compound  space group  theory  result
ErHO5S  P2_1/c  DFT-r2SCAN  me* at 4° from a 1.0 m₀; electron effective mass at 4° from the normal to the ab plane 1.2 m₀; conduction-band effective mass along b 1.7 m₀
CaF4Pd  I-4m2  DFT-r2SCAN  electron effective mass in the ab plane 1.6 m₀; electron effective mass along c 8.4 m₀